First-principles data

water-induced Si–O bond scission in aqueous Si(OH)3-OSiH3 (a molecular model of SiO2), associative pathway in pure water, 4 extra explicit H2O / ωB97M-V/SMD//B3LYP-D4 (remark: this method missed its lab check; the change with temperature is unreliable) / Gibbs free energy barrier at 80 °C (largest rise from the reactants or any preceding minimum) 97.5 kJ mol⁻¹ / common logarithm of the transition-state theory (TST) rate per bond per second in pure water at 80 °C -1.6 / Gibbs free energy barrier at 160 °C (largest rise from the reactants or any preceding minimum) 115.4 kJ mol⁻¹ / common logarithm of the transition-state theory (TST) rate per bond per second in pure water at 160 °C -1.0
Si-H bond oxidation by H2O2 in aqueous solution (Si cluster model Si(SiH3)F2-H), microsolvated by 3 additional H2O, c(etchant) = 1 mol/L, oxidation in multiple steps / ωB97M-V/SMD//B3LYP-D4 (remark: this method missed its lab check; the change with temperature is unreliable; probably too high, as this functional overestimates saddles with a long O-O bond) / Gibbs free energy barrier at 80 °C (largest rise from the reactants or any preceding minimum) 107.9 kJ mol⁻¹ / base-10 logarithm of the per-bond Eyring rate in s⁻¹ at 80 °C and an etchant concentration of 1 mol L⁻¹ -3.1
SiF3–OSiH3 + H2O (aqueous Si–O cleavage assisted by H2SO4, SiO2 cluster model), reactants plus 3 explicit H2O, preformed etchant complex conc. 1 M, associative mechanism / ωB97M-V/SMD//B3LYP-D4 (remark: this method missed its lab check; the change with temperature is unreliable) / Gibbs free energy barrier at 80 °C (largest rise from the reactants or any preceding minimum) 56.9 kJ mol⁻¹ / log10 k (Eyring, per bond, k in s⁻¹, 80 °C, 1 M preassociated etchant) 4.5 / Gibbs free energy barrier at 160 °C (largest rise from the reactants or any preceding minimum) 73.0 kJ mol⁻¹ / log10 k (Eyring, per bond, k in s⁻¹, 160 °C, 1 M preassociated etchant) 4.2
the aqueous oxidation of the Si-H bond of Si(GeH3)2(SiH3)-H (a cluster model of SiGe) by HO2⁻, 3 further explicit waters, etchant at 1 mol/L, multistep oxidation / ωB97M-V/SMD//B3LYP-D4 (remark: this method missed its lab check; the change with temperature is unreliable; probably too high, as this functional overestimates saddles with a long O-O bond) / Gibbs free energy barrier at 80 °C (largest rise from the reactants or any preceding minimum) 105.7 kJ mol⁻¹ / base-10 logarithm of the per-bond Eyring rate in s⁻¹ at 80 °C and an etchant concentration of 1 mol L⁻¹ -2.8
acid hydrolysis of the B–N bond in the SiBN cluster model B(OH)2-NHSiH3 by aqueous H3O⁺, microsolvated by 3 extra waters, 1 mol/L etchant, associative route / ωB97M-V/SMD//B3LYP-D4 (remark: this method missed its lab check; the change with temperature is unreliable) / Gibbs free energy barrier at 80 °C (largest rise from the reactants or any preceding minimum) 58.4 kJ mol⁻¹ / base-10 logarithm of the per-bond Eyring rate in s⁻¹ at 80 °C and an etchant concentration of 1 mol L⁻¹ 4.2 / Gibbs free energy barrier at 160 °C (largest rise from the reactants or any preceding minimum) 72.8 kJ mol⁻¹ / base-10 logarithm of the per-bond Eyring rate in s⁻¹ at 160 °C and an etchant concentration of 1 mol L⁻¹ 4.2
HF2⁻ attack on a Si(CH3)(NH2)2-NHSiH3 cluster representing SiCN with Si–N bond rupture in aqueous medium, microsolvated by 3 extra waters, 1 mol/L etchant, associative route / ωB97M-V/SMD//B3LYP-D4 (remark: this method missed its lab check; the change with temperature is unreliable; probably overstates the barrier, as another protonated group would leave first; ωB97M-V's Si-N barriers are far below those from measured etch rates) / Gibbs free energy barrier at 80 °C (largest rise from the reactants or any preceding minimum) 79.5 kJ mol⁻¹ / base-10 logarithm of the per-bond Eyring rate in s⁻¹ at 80 °C and an etchant concentration of 1 mol L⁻¹ 1.1
splitting of GeH(GeH3)(SiH3)-GeH3 (a cluster standing in for SiGe) at its Ge-Ge bond by HF in water, 1 M etchant, +3 explicit H2O, direct reaction, no adduct formed / ωB97M-V/SMD//B3LYP-D4 (remark: this method missed its lab check; the change with temperature is unreliable; ωB97M-V's barriers for Ge and SiGe are far above those from measured etch rates) / Gibbs free energy barrier at 80 °C (largest rise from the reactants or any preceding minimum) 174.3 kJ mol⁻¹ / base-10 logarithm of the per-bond Eyring rate in s⁻¹ at 80 °C and an etchant concentration of 1 mol L⁻¹ -12.9
aqueous cleavage of the B-O bond of B(OH)2-OSi(OH)3 (a cluster model of borosilicate glass) by water (helped by H2PO4⁻), microsolvated by 3 extra waters, 1 mol/L etchant, associative route / ωB97M-V/SMD//B3LYP-D4 (remark: this method missed its lab check; the change with temperature is unreliable) / Gibbs free energy barrier at 80 °C (largest rise from the reactants or any preceding minimum) 44.1 kJ mol⁻¹ / base-10 logarithm of the per-bond Eyring rate in s⁻¹ at 80 °C and an etchant concentration of 1 mol L⁻¹ 6.3 / Gibbs free energy barrier at 160 °C (largest rise from the reactants or any preceding minimum) 61.7 kJ mol⁻¹ / base-10 logarithm of the per-bond Eyring rate in s⁻¹ at 160 °C and an etchant concentration of 1 mol L⁻¹ 5.5